Computed values

tetragonal rubidium tetrafluoroferrate(III) (#123) / r2SCAN+U / largest atomic magnetic moment 4.03 Bohr magnetons / magnetization 0.00 T / E(lowest non-FM order) − E(FM) -116 meV per magnetic atom